DFT results

We ran DFT (r2SCAN) on the halfway point of the 1/2[1-11](110) slip path in a random bcc Mo0.5Ta0.5 alloy (segregation not included) (remark: rough) and found that its fault-normal expansion is 0.21 Å.
When the coherent twin boundary on (111) in BAs [F-43m] (a rotation twin, with 10×10²⁰ free holes per cm³) is calculated with DFT (r2SCAN), the expansion normal to the fault plane is 0.023 Å.